Simulation summary

crystal; space group; system; method; remark; result; measured
rocksalt SrO; Fm-3m; point defect H_{i}^{0}, 32-atom cell, O-rich; MACE-MPA-0+D3(BJ) (machine-learned potential); -; formation energy 0.7 eV; -
Ga4AlAs5; I-4; -; PBE; -; "calculated width of the largest electronic gap close to EF 0.476 eV; calculated ε(lowest unoccupied) − ε(highest occupied) 0.476 eV"; Al0.2Ga0.8As (alloy, F-43m): band gap 1.76 eV (film, low temperature, -400 mV bias, photocurrent onset)
CuAu-I AlGaAs2; -; point defect V_{As}^{0}, 32-atom cell, from the pure elements; PBE; -; formation energy 3.6 eV; -
cobalt nickel oxide (CoNi3O6); R3; -; PBEsol; doubtful: it includes the strain energy of another functional's geometry; formation energy per atom -0.9 eV per atom; -
scandium tantalum oxide (ScTaO4); I41md; (110) surface plane, 7.1 Å film; PBE; -; EA 4.2 eV; -
CoCu2; C2/m; -; PBEsol; -; "density of states within about 0.2 eV of the Fermi energy 0.828 states/eV per atom; DOS spin polarization near EF -56.00 %; largest on-site spin moment 1.479 μB"; -
TaWGe2Si2(010) surface; Amm2; 9.3 Å film; r2SCAN; -; electron work function 4.3 eV; -
WSTe; P63mc; 2D slab, 4 layers; HSEsol; -; calculated electronic band gap 0.0 eV; -